Computed values

an O vacancy with added H near the interface of amorphous HfO2 on amorphous In3GaZn2O8, 0.8 Å into the amorphous HfO2 from interface 1 by r2SCAN meta-GGA (remark: one site in one model; the defect moves or rebonds away from this site; a lower structure may be missing; the passivant doesn't stay bonded at the defect; not checked against measurements) => energy to release H to an interstitial site 5.6 Å into amorphous HfO2, Fermi level at the VBM of amorphous In3GaZn2O8 -0.18 eV, Eb (positive if bound) vs. interstitial H 5.6 Å into amorphous HfO2, EF at mid-gap of amorphous In3GaZn2O8 -0.18 eV, binding energy (positive if bound) relative to interstitial H 5.6 Å into the amorphous HfO2, Fermi level at the CBM of amorphous In3GaZn2O8 -0.18 eV